DFT results

compound	system	theory	remark	result
gaseous Ga(GeH3)Cl	name: chloro(germyl)gallium	ωB97M-V//ωB97X-D3(BJ)	not checked against measurements	AIE (cation rearranges) 6.22 eV
the reaction cyclo[CCH2CH2CHCHCH2CH2CH]* → cyclo[CCCH2CH2CHCHCH2CH2]* + H* on Ru(0001)	-	optB88-vdW//rev-vdW-DF2	the same calculation in rev-vdW-DF2 missed its lab check	activation energy from the adsorbed reactant 0.08 eV
rutile TiO2 with 1 La for Ti and 1 interstitial H in 8 formula units	lowest arrangement found, stress-free, space group P1, the ideal rutile cell's axes a ≤ b	LDA	not checked against measurements; the rutile cell is partly reconstructed	lattice constant a 4.864 Å; unit cell parameter b 4.940 Å; unit-cell edge length c 2.951 Å; formula unit volume Vfu 35.01 Å^3; largest deviation of α, β or γ from 90° 9.1 deg
chd ligand (1,3-cyclohexadiene) bound to the Mo(321) surface	chd: 1,3-cyclohexadiene	optB88-vdW//rev-vdW-DF2	the same calculation in rev-vdW-DF2 missed its lab check	adsorption energy E_ads (negative = bound) -2.87 eV; E_form using CH4 gas and H2 gas as references 3.64 eV
a-InGaZnO4 (low density, 5.24 g/cc)	O atom (bonded to 1 In and 2 Ga at 1.86 to 2.12 Å), sample 8, generated by quenching, no defect introduced	r2SCAN with semicore states	such values missed their lab check; a learned potential made the glass	¹⁷O NMR quadrupolar coupling parameter C_Q 5.30 MHz
180° wall between polar domains on the (10-10) plane of wurtzite ZnSe	IDB* boundary on {10-10}, -3% equibiaxial strain ⊥ c	HSE06 on r2SCAN+rVV10 geometries	not checked against measurements; small changes of the gap are unreliable	theoretical electronic band gap (of a single domain, on the supercell's k-mesh) 2.4 eV; theoretical electronic band gap (with the walls, on the supercell's k-mesh) 2.4 eV; VBM shift relative to a single domain -0.02 eV; conduction band minimum relative to that of a single domain 0.05 eV
CO adsorbed on hydroxylated monoclinic HfO2(-111), with 2.3 terminal OH and 2.3 bridging OH per nm²	coverage 0.76 per nm², intact	HSE06-D3//r2SCAN+rVV10	not checked against measurements	adsorption energy (negative if bound) -0.59 eV
AlHI(ads) → AlI(ads) + H(ads) on Al-terminated Al3Ti(110)	-	rev-vdW-DF2	this method puts whole depositions too far uphill	ΔE_rxn (species adsorbed separately) 0.06 eV